Computed values

YSi9O2 (P-3m1), temperature: 300 / DFT (r2SCAN) / lattice thermal conductivity along the c axis at 300 K (BTE, r2SCAN): 8.61 W/m-K
MgZr(BO3)2 (R-3), temperature: 300 / DFT (r2SCAN) / lattice thermal conductivity along the c axis at 300 K (BTE, r2SCAN): 7.73 W/m-K
MgBeC (P4/nmm), temperature: 300 / r2SCAN+rVV10 / lattice thermal conductivity along the c axis at 300 K (BTE, r2SCAN): 11.26 W/m-K
Cs2TlAsTe3 (P213), temperature: 300 / r2SCAN+rVV10 / lattice thermal conductivity along the c axis at 300 K (BTE, r2SCAN): 0.21 W/m-K
ThVN3 (R3c), temperature: 300 / DFT (r2SCAN) / lattice thermal conductivity along the c axis at 300 K (BTE, r2SCAN): 5.17 W/m-K
aluminum arsenate (Cmmm), temperature: 300 / DFT (r2SCAN) / lattice thermal conductivity along the c axis at 300 K (BTE, r2SCAN): 69.16 W/m-K
zinc germanium nitride (Pmc2_1), temperature: 300, grain: 20 / DFT (r2SCAN) / lattice thermal conductivity along the c axis at 300 K (BTE, r2SCAN): 72.91 W/m-K
InGa2P3 (Imm2), temperature: 300 / r2SCAN+rVV10 / lattice thermal conductivity along the c axis at 300 K (BTE, r2SCAN): 47.38 W/m-K
Se3S (P3_121), temperature: 300 / r2SCAN+rVV10 / lattice thermal conductivity along the c axis at 300 K (BTE, r2SCAN): 3.06 W/m-K
HgIn2Te4 (P-42m), temperature: 300 / r2SCAN+rVV10 / lattice thermal conductivity along the c axis at 300 K (BTE, r2SCAN): 1.42 W/m-K
MgSb2Te2Se2 (R-3m), temperature: 300 / r2SCAN+rVV10 / lattice thermal conductivity along the c axis at 300 K (BTE, r2SCAN): 0.63 W/m-K
ordered Rb0.5Na0.5AlBiSb3 (Pmn2_1), temperature: 300 / r2SCAN+rVV10 / lattice thermal conductivity along the c axis at 300 K (BTE, r2SCAN): 0.42 W/m-K